Compound, System, Theory, Remark, "E(+1/0) − E_V, with E_V of In0.5Ga0.5As [eV]"
As_Ga near the Al2O3/As-terminated In0.5Ga0.5As(001) interface, "depth 5.5 Å in the In0.5Ga0.5As, upper As-terminated (001) face against Al2O3, interface 1", TASK, one site in one model; the same calculation in HSE06 missed its lab check, 0.14